AlN (aluminium nitride), hafnium-for-aluminum substitution next to a silicon-for-aluminum substitution, charge -1, spin 1/2, about Cs symmetry, nucleus: Al with 4 N at 1.88 to 1.90 Å, 5.5 Å from the atom with the most spin, mean of 2 alike by PBEsol on HSE06 geometries -> ²⁷Al nuclear quadrupole coupling constant (NQCC) 2.34 MHz, atomic spin population (Voronoi partitioning) 0.004 electrons